Calculated properties

With HSE, we obtain for Ag4SnSb in P4/mmm (remark: without LO-TO splitting) a highest zone-center phonon frequency of 145 cm-1.

Calculations on BaBi2O6Pd in R3 with r²SCAN (remark: doubtful: two programs disagree under PBEsol) yield a hole mass (harmonic mean over directions) of 1.769 m_e.

With r2SCAN+SOC, we obtain for MoNbSi2 in Imm2 (on the lattice of NbMoAs2) a density of states within about 0.2 eV of the Fermi level of 0.630 states/eV per atom and a mean Fermi velocity of 3.116 10⁵ m/s.

Calculations on Pb3SSe2SnTe in Pmm2 (+1% uniaxial strain along [100]) with GGA-PBEsol yield a lowest optical phonon at the zone centre (negative if imaginary) of 26.03 cm⁻¹.

With GGA-PBEsol, we obtain for Ag4I3Cl in Pm-3m (remark: doubtful: the cell and its end members may not have kept one structure) an energy of mixing from AgCl and AgI in the Fm-3m structure of 16.49 meV/atom.

Calculations on TaZr in P4/nmm with r²SCAN yield a phonon-limited resistivity at 300 K of 41 μΩ cm.

Calculations on Cd2HgSe6Zn3 in P3m1 with revPBE0 yield a calculated band gap of 1.9 eV.

With GGA-PBEsol, we obtain for CdMg3O4 in P4/mmm (on the lattice of Mg3ZnO4) a calculated smallest direct gap of 3.480 eV.

Calculations on Ta5W3N8 in C2/m with r²SCAN yield a formation energy of -0.8 eV/atom.

Calculations on HKSn in Ama2 (-2% biaxial strain in the (001) plane) with GGA-PBEsol yield a calculated band gap of 0.3 eV.

With HSE, we obtain for AgCl6Cs2Ir in P-3m1 a volume of 32 Å³/atom.

Calculations on CsScSe2 in R-3m with GGA-PBEsol yield an elastic Debye temperature of 247.2 K.

With MS1, we obtain for CuPdTiY in F-43m a net magnetic moment of 0.2 μB/atom.

With SOGGA, we obtain for AlB2P3 in P3m1 (remark: without LO-TO splitting) a highest zone-center phonon frequency of 746 cm-1.

Calculations on PdS2SeSn in C2/m with HSE yield a calculated band gap of 1.8 eV.

Calculations on Ca2Mn4PbGe3 in Amm2 with PET-OMat-S (machine-learned potential) yield a shear modulus (Hill average) of 32.30 GPa, a Young's modulus (Hill average) of 79.51 GPa, a Poisson's ratio (Hill average) of 0.231, a longitudinal speed of sound in a polycrystal of 3.820 km/s, a transverse speed of sound in a polycrystal of 2.260 km/s and an elastic Debye temperature of 279.2 K.

Calculations on GeRb2S4Zn in I-42m with DFT-LDA (remark: without LO-TO splitting) yield a highest zone-center phonon frequency of 388 cm-1.

Calculations on AgCu2Mg in I4/mmm with MACE-MPA-0 (machine-learned potential) yield a formation energy of -0.1 eV/atom.

Calculations on Ag5MgSr in I-4m2 (-1.5% uniaxial strain along [001]) with r²SCAN yield a calculated band gap of 0.0 eV.

With vdW-DF-cx, we obtain for Cs3FH2 in P-3m1 a shear modulus (Hill average) of 9.29 GPa, a Young's modulus (Hill average) of 22.77 GPa, an elastic constant C11 of 25.65 GPa, an elastic constant C12 of 6.93 GPa and an elastic constant C13 of 9.04 GPa.

With r²SCAN, we obtain for TaFeIrAl in F-43m a lattice constant a of 6.098 Å, a density of 13.36 g/cm³ and a mean distance to the nearest neighbour of 2.640 Å.

With HSE12, we obtain for B6HfSc2 in P6/mmm an elastic constant C33 of 440.1 GPa, an elastic constant C44 of 235.7 GPa, a Poisson's ratio (Hill average) of 0.109, a longitudinal speed of sound in a polycrystal of 9.316 km/s, a transverse speed of sound in a polycrystal of 6.172 km/s and an elastic Debye temperature of 936.5 K.

Calculations on HfTiMoCu in Imm2 with AM05 yield a density of states within about 0.4 eV of the Fermi level of 0.762 states/eV per atom.

Calculations on Au5Sr in P6/mmm with GGA-PBEsol yield a phonon-limited resistivity at 300 K of 12 μΩ cm.